Simulation summary

compound  space group  case  theory  γ_surf [J/m²]
Cu₂Ru  No. 139  (001) slab, thickness t = 11.6 Å  PET-MAD-S 1.6 (machine-learned potential)  1.86